Task: estimate the r²SCAN+rVV10 result for CdP₂H₆I₂ (C2/m).
Answer: total magnetic moment per atom 0.00 Bohr magnetons per atom

Task: estimate the r²SCAN+rVV10 result for Sr3SnSe4 (I4132).
Answer: total magnetic moment per atom 0.00 Bohr magnetons per atom

Q: What does DFT (r2SCAN) give for pyrochlore Cd₂Sb₂O₇?
A: The total magnetic moment per atom is 0.00 Bohr magnetons per atom.

Task: estimate the DFT (r2SCAN) result for Ca₂₆AuS₂₇ (I4/mmm) (remark: the magnetic order is undecided).
Answer: total magnetic moment per atom 0.02 Bohr magnetons per atom

Task: estimate the DFT (r2SCAN) result for YbGaSiH (P3m1).
Answer: total magnetic moment per atom 0.00 Bohr magnetons per atom

Task: estimate the r²SCAN+rVV10 result for Yb3Cu2Te4 (F-43m).
Answer: total magnetic moment per atom 0.00 Bohr magnetons per atom

Q: What does rev-vdW-DF2 give for ScSBr (Pmmn)?
A: The total magnetic moment per atom is 0.00 Bohr magnetons per atom.

Q: What does DFT (r2SCAN) give for Li₂CaSiO₄ (I4̄2m)?
A: The total magnetic moment per atom is 0.00 Bohr magnetons per atom.